Simulation summary

* Co(CO)₃(NO)/Si₂H₆ thermal ALD of CoSi₂ (Co(CO)₃(NO) dosed first) on Si-terminated CoSi₂(111), doses: 10 Pa for 2 s then 100 Pa for 10 s, with 5 s purges: a mean-field microkinetic model on r²SCAN+rVV10//rev-vdW-DF2 (worse than guessing on published processes) (remark: this model missed its lab check; the model has no sink for the precursor's carbon, so any that stays limits growth; saturation is unsure, as dense layers rebuild the surface; no growth of CoSi2, with solid Si3N4 favoured; that may be false, as this functional puts deposition too far uphill; not yet steady) net Co deposition per ALD cycle at 300 °C 0.024 atoms/nm², net Si deposition per ALD cycle at 300 °C 0.048 atoms/nm²
* CoSi film grown by thermal ALD from successive CoCl₂, SiH₄ and H₂ exposures, in that order, on Co/Si-terminated CoSi(100), doses: 10 Pa for 2 s then 100 Pa for 10 s then 100 Pa for 10 s, with 5 s purges: a mean-field microkinetic model on rev-vdW-DF2 (worse than guessing on published processes) (remark: this model missed its lab check; growth from the precursor alone may be false; some by-products' volatility is assumed; unlimited, CVD-like growth from an endless supply of gas, off the film's composition; the amount may depend on the film's assumed reach) net Co deposition per ALD cycle at 400 °C 41 atoms/nm², net Si deposition per ALD cycle at 400 °C 81 atoms/nm²